Computed values

| Compound | Symmetry | System | Theory | Remark | Result |
|---|---|---|---|---|---|
| tetragonal MnAuLi | I4mm | parallel (FM) spin order | r2SCAN | - | atomic volume 15.7 A^3/atom |
| rhombohedral Al₂Cu₃ | R3̄m | - | HSEsol | - | mean density of states in a window of roughly ±0.2 eV centred on EF 0.220 states/eV per atom |
| tetragonal Na₂La₂SbCl₅ | I4/mmm | - | LDA | doubtful: the gap is so narrow that the bands may be crossed or inverted | calculated Eg 0.02 eV |
| tetragonal FeCuGa₂ | P4/mmm | +1.2% uniaxial deformation along [001] | SevenNet-0 (machine-learned potential) | - | atomic volume 13.0 A^3/atom |
| Sr2Co3Ag4 | Fmmm | - | PBEsol | not the ground state | atomic volume 18.0 A^3/atom |
| rhombohedral Ga₃AlBP₅ | R3m | - | r2SCAN | - | atomic volume 18.6 A^3/atom |
| orthorhombic Cs₃RbOI₂ | Immm | - | LDA | - | calculated Eg 0.81 eV |
| Zr2Mo2CrC5 | R3m | +2% uniaxial strain along [0001] | r2SCAN+rVV10 | - | net magnetic moment μ 0.21 μ_B/atom |
| monoclinic Pt₃TeSe₃S₂ | Cm | - | LDA | - | mean density of states in a window of roughly ±0.2 eV centred on EF 0.205 states/eV per atom |
| trigonal SrInAlF₆ | P312 | lattice fixed to that of CaInAlF₆ | WC | - | calculated Eg 4.06 eV |
| L21 Ni₂CuSn | - | +2% uniaxial deformation along [110] | PBEsol+DMFT | - | largest long-lived d-shell local moment in the paramagnetic state 0.063 μB; largest instantaneous d-electron local moment 0.935 μB; QP mass enhancement 1.278 |
| orthorhombic MoZr₂TiN₂ | Amm2 | - | r2SCAN | - | reflectance R at λ = 589 nm 51.82 %; refractive index at 589 nm 3.264; extinction coefficient at 589 nm 2.986; refractive index at 193 nm 1.821; extinction coefficient at 193 nm 2.222 |
| monoclinic CrRh₂Te₄ | C2/m | -3% biaxial strain in (100), no Poisson relaxation | r2SCAN | - | mean density of states in a window of roughly ±0.2 eV centred on EF 0.502 states/eV per atom; spin polarisation of the electronic states near the Fermi level -20.98 %; max. atomic spin moment ms 3.114 μB |
| orthorhombic Cd₃Zn₂Se₂Te₃ | Imm2 | - | AM05 | doubtful: it includes the strain energy of another functional's geometry | formation energy from the elements -0.40 eV atom⁻¹ |
| monoclinic Y₄Co₂Sn₅ | C2/m | (010) in-plane biaxial strain of -1% | r2SCAN | - | unit cell dimension a 13.67 Å; b 4.460 Å; cell parameter along the c axis 10.47 Å; density 7.035 g cm⁻³; average nearest-neighbour interatomic distance 2.734 Å; shortest Y nearest-neighbour distance 3.053 Å |
| monoclinic CuAgSbO₃ | Pc | - | GW (G₀W₀@r2SCAN) | - | calculated lowest direct bandgap 2.031 eV |
| orthorhombic NiPtAgCuAl₄ | Pmm2 | - | r2SCAN | - | mean density of states in a window of roughly ±0.2 eV centred on EF 0.256 states/eV per atom |
| monoclinic CuCdAlSe₃ | Cm | - | SevenNet-l3i5 (machine-learned potential) | - | lowest optical phonon frequency at Γ (imaginary shown as negative) 46.72 cm^-1 |
| A15 V₃Au | - | - | AM05 | - | formation energy from the elements -0.08 eV atom⁻¹ |
| orthorhombic SrCaZnS₃ | Cmcm | - | PBEsol | - | hole effective mass (harmonic mean over directions) 0.582 m₀ |
| Fe2GaSi | P4/mmm | - | MACE-MPA-0 (machine-learned potential) | - | bulk modulus B 190 GPa |
| trigonal In₄NPAs₂ | P3m1 | - | r2SCAN | - | formation energy from the elements -0.15 eV atom⁻¹ |
| monoclinic Ba₄Au₂SbP | P2/m | - | PET-OMat-S+D3(BJ) (machine-learned potential) | without LO-TO splitting | ω_max(Γ) 194 cm^-1 |
| Y2Ru3Li | R-3m | - | r2SCAN | - | formation energy from the elements -0.20 eV atom⁻¹ |
| rhombohedral Ta₆Pt₇ | R3̄m | - | OFR2 | - | mean density of states in a window of roughly ±0.4 eV centred on EF 0.772 states/eV per atom |
| tetragonal Ta₆PdAu | P4/mmm | - | PBEsol | - | mean density of states in a window of roughly ±0.4 eV centred on EF 0.901 states/eV per atom |
| La₂Zr₂O₇ pyrochlore | - | - | LDA | doubtful | hole effective mass (harmonic mean over directions) 0.794 m₀ |
| monoclinic ZrWS₃Se | Pm | - | GFN1-xTB (tight binding) | doubtful: it relaxed to a cell whose proportions differ from the given one's by over 8% | mean density of states in a window of roughly ±0.2 eV centred on EF 0.876 states/eV per atom |
| tetragonal Ba₂FeTaO₆ | P4/mmm | P4/mmm-ordered, unlike-pair fraction 67% | PBEsol+DMFT | not the ground state | largest long-lived d-shell local moment in the paramagnetic state 4.709 μB; largest instantaneous d-electron local moment 4.735 μB |
| rhombohedral CdGeO₃ | R3̄c | lattice fixed to that of ZnGeO₃ | PBEsol | - | hole effective mass (harmonic mean over directions) 1.635 m₀ |
| monoclinic BaAs₂H₈ | C2/m | - | PET-MAD-S 1.6+D3(BJ) (machine-learned potential) | doubtful: it relaxed to a cell whose proportions differ from the given one's by over 8% | lowest optical phonon frequency at Γ (imaginary shown as negative) -111.2 cm^-1 |
| orthorhombic InSeCl | Pmmn | - | rev-vdW-DF2 | - | formation energy from the elements -0.80 eV atom⁻¹ |